C14H12Cl2Cu2N6 (C2/c); r2SCAN+rVV10; field gradient Vzz (Cu): 6.63 ×10²¹ V/m²; field gradient's asymmetry (Cu): 0.30; quadrupole coupling size (Cu): 35.3 MHz; highest NQR line (Cu): 17.9 MHz; field gradient Vzz (Cl): -6.55 ×10²¹ V/m²; field gradient's asymmetry (Cl): 0.10
La2MnPt3Sb4 (P-4m2), 121Sb Mössbauer spectrum; r2SCAN meta-GGA; mean isomer shift against InSb: 0.97 mm/s
MgHgSe2 (P-4m2); r2SCAN+rVV10; computed least direct gap: 1.03 eV; computed band gap with spin-orbit coupling: 0.93 eV
Tl2AgF6 (P42/mnm); HSE06 hybrid DFT; computed band gap: 0.0 eV
Na2MgNiF6 (P2_1/c); r2SCAN+U; quadrupole coupling size (Mg): 0.611 MHz; highest NQR line (Mg): 0.165 MHz; field gradient Vzz (Ni): 0.09 ×10²¹ V/m²; field gradient's asymmetry (Ni): 0.70; quadrupole coupling size (Ni): 0.351 MHz; highest NQR line (Ni): 0.189 MHz
Cu2ZnSiS4 (Pc); r2SCAN meta-GGA; bulk modulus: 86 GPa
KGa(SeO4)2 (C2/m); r2SCAN meta-GGA; quadrupole coupling size (Ga): 6.71 MHz; highest NQR line (Ga): 3.74 MHz; field gradient Vzz (Se): -6.18 ×10²¹ V/m²; field gradient's asymmetry (Se): 0.31
V6Mn5Ga (Immm); r2SCAN meta-GGA; field gradient Vzz (Ga): -0.41 ×10²¹ V/m²; field gradient's asymmetry (Ga): 0.35; quadrupole coupling size (Ga): 1.71 MHz; highest NQR line (Ga): 0.871 MHz
Fe5Rh6Zn (Immm); r2SCAN meta-GGA; shear modulus: 98.3 GPa; Young's modulus: 255 GPa; Poisson ratio: 0.30; density: 9.94 g/cm³; hydrostatic bulk modulus: 212 GPa; universal anisotropy index: 0.27
Sr3TeO6 (P2_1/c); r2SCAN meta-GGA; distance to the next valence band: 0.00 eV
Sc2RhIn8 (P4/mmm); r2SCAN meta-GGA; unscreened plasma energy of free electrons: 4.60 eV; least unscreened plasma energy over polarisations: 3.50 eV; lowest plasmon: 12.33 eV; plasmonic quality −ε1/ε2 at 633 nm: 0.19; sunlight absorbed by an opaque piece: 36 %; daylight through a 10 nm film: 17 %
La2NiAu3Al4 (P-4m2); r2SCAN meta-GGA; states at the Fermi level per eV per atom of its element (La 5d): 0.99; states at the Fermi level per eV per atom of its element (La 4f): 0.079; states at the Fermi level per eV per atom of its element (Ni 3d): 0.69; states at the Fermi level per eV per atom of its element (Au 5d): 0.10; states at the Fermi level per eV per atom of its element (Al 3p): 0.50
BaZrI6 (C2/m); r2SCAN+rVV10; quadrupole coupling size (Zr): 3.55 MHz; highest NQR line (Zr): 1.01 MHz
SmCoGe (Pnma); r2SCAN meta-GGA; shear modulus: 50.7 GPa; Young's modulus: 122 GPa; Poisson ratio: 0.20; density: 8.42 g/cm³; hydrostatic bulk modulus: 61.7 GPa; universal anisotropy index: 1.5
CsTl3Cl4 (Cmmm); r2SCAN+rVV10; electron density of states mass: 0.87 m_e; effective density of conduction states at 300 K: 2.1e+19 per cm³; distance to the next conduction band: 0.36 eV; hole mass: 0.55 m_e; hole density of states mass: 0.83 m_e; effective density of valence states at 300 K: 1.9e+19 per cm³
SrSn(SO4)2 (P-3); r2SCAN meta-GGA; mean Bader basin volume (Sr): 17.1 Å³; mean Bader basin volume (Sn): 22.8 Å³; mean Bader basin volume (S): 3.5 Å³; mean Bader basin volume (O): 16.3 Å³
V12IrGe3 (Pmmm); r2SCAN meta-GGA; reflectance (450 nm): 59 %; reflectance (550 nm): 63 %; reflectance (633 nm): 63 %; reflectance (650 nm): 64 %
Sc3Au2Sn (Cmmm); r2SCAN meta-GGA; colour CIELAB (L*): 72; colour CIELAB (a*): 2; colour CIELAB (b*): -2; colour CIELAB (C*): 3
Nb5Ir7 (Pmm2); r2SCAN meta-GGA; interband ε2 (3 eV): 25; interband ε2 (5 eV): 14
BaSr2CaTe4 (P2/m); HSE06 hybrid DFT; computed band gap: 2.3 eV
(NH4)2In2B2P4O16(OH)2 (P-1); r2SCAN meta-GGA; bulk modulus: 64 GPa
Sc3CSF (P21/m); r2SCAN meta-GGA; mean Bader charge (Sc): 1.52 e; mean Bader charge (C): -2.23 e; mean Bader charge (S): -1.50 e; mean Bader charge (F): -0.83 e
LaPt2 (Cmcm); r2SCAN meta-GGA; nearest neighbours (Pt–Pt): 2.79 Å; nearest neighbours (La–Pt): 2.91 Å
PbTa3S6 (P6_3/mcm); r2SCAN meta-GGA; mean Bader charge (Pb): 1.16 e; mean Bader charge (Ta): 1.72 e; mean Bader charge (S): -1.05 e